Simulation summary

Formula & Symmetry & Case & Method & Phonon frequency below which 50% of the heat is carried for a grain size of 100 nm [cm-1] & Phonon frequency below which 90% of the heat is carried for a grain size of 100 nm [cm-1] \\
\hline
La$_3$NS$_3$ & Pnma & T = 300 K & r²SCAN & 59 & 151 \\